Computed values

Crystal	Symmetry	Case	Functional	Remark	Result
clean β-Si3N4(0001) surface	-	surface Si atom (bonded to H and 3 N; 0.2 Å below the adsorbate-free surface's top heavy atom; Si-N 1.64 to 1.79 Å; one of 2 alike) beside reacted trisilylamine (split into H6NSi3 (on N and Si) and 3 × H (on Si)), surface concentration Γ = 0.67 nm⁻²	r2SCAN on r2SCAN+rVV10 geometries	the surface is metastable, as it has a lower form; other products may be lower	initial-state Bader charge of Si (no core hole) 2.97 e; q_Bader(Si) with the core hole (hole charge included) 2.76 e; initial-state Si 2p3/2 CLS range over like atoms (max − min) 0.26 eV
the aqueous cleavage of the Si-H bond of SiH(SiH3)2-H (a cluster model of silicon) by water	-	6 further explicit waters, in pure water, associative path	r2SCAN-D4/SMD//B3LYP-D4	this method missed its lab check; the change with temperature is unreliable	log₁₀(k_TST/s⁻¹) per bond (pure H₂O, 80 °C) -2.5; log₁₀(k_TST/s⁻¹) per bond (pure H₂O, 160 °C) -1.3
SiO2 on Si3N4	-	Si atom (bonded to 3 N at 1.76 to 1.78 Å; 1.8 Å from the defect's centre; 6.5 Å into the amorphous Si3N4 from the interface) at an N vacancy (charge -3; 6.2 Å into the amorphous Si3N4 from the interface) in a stack	PBEsol ΔSCF on HSE06 geometries	atoms' shifts narrowly missed their lab check; one small model of the interface; not converged with the cell's size; the frozen core made Si's shifts 12% too large in test molecules	ΔBE(Si 2p) vs. the interior mean of defect-free amorphous Si3N4 -2.55 eV; Si 2p ΔBE (initial-state part, ref. mean BE inside a-Si3N4 without the defect) -1.93 eV; core-hole screening part of the silicon 2p XPS peak shift from the mean position inside the defect-free amorphous Si3N4 layer -0.62 eV
monoclinic HfO2	-	Sn_Hf-C_O complex, O sublattice position coordinated by 3 Hf atoms, mean separation 2.08 Å, total spin magnetization 0 μB (charge state +2), 1 μB (charge state +1), metastable state of the +2 defect	HISS	a lower electronic state was found; one charge is never the lowest (negative U); such values missed their lab check	PL band width W(0 K) for electron capture by the +2 state 0.58 eV
P21/c monoclinic phase of HfO2 with Sc dopants at 6.25% of cation sites and charge-neutralizing O vacancies at 1.56% of sites	-	in-plane lattice fixed to the polar phase's (001) plane at -1% biaxial strain, most stable orientation of this phase, one Hf30Sc2O63 special quasirandom structure	PBEsol	not checked against measurements	energy above the polar Pca2_1 film -50.0 meV per formula unit
Si	No. 227	interstitial La at the perfect screw dislocation, Burgers vector 1/2⟨110⟩, line along ⟨110⟩, core structure: glide set, reconstructed with a double period, one defect per 15.4 Å of line	r2SCAN	this method missed its lab check; the clean core has a lower form, which was corrected for	segregation energy to the dislocation with E_F at VBM + 0.21 eV, sign chosen so that positive means attraction 3.49 eV; segregation energy to the dislocation with E_F at VBM + 0.57 eV, sign chosen so that positive means attraction 3.50 eV
amorphous oxide with a metal composition of In:Ga:Zn = 2:1:2	-	O atom (bonded to 2 In and 1 Zn; 2.82 Å from the defect) at interstitial H (charge -1; as a hydroxyl; nearest metals In at 2.6 Å, Zn at 2.6 Å, Zn at 2.6 Å, In at 2.7 Å and In at 2.8 Å)	LAK on r2SCAN geometries	such values missed their lab check; a learned potential made the glass; it may ionize in a larger cell; metals trap two of the electrons, and in HSE06 such forms are almost never as stable as charge +1	C_Q(¹⁷O) 4.76 MHz
amorphous oxide with a metal composition of In:Ga:Zn = 2:1:3	-	Zn atom (bonded to 4 O at 1.89 to 2.05 Å), quenched sample no. 5, free of defects	r2SCAN with semicore states	such values missed their lab check; a learned potential made the glass	C_Q(⁶⁷Zn) 21.3 MHz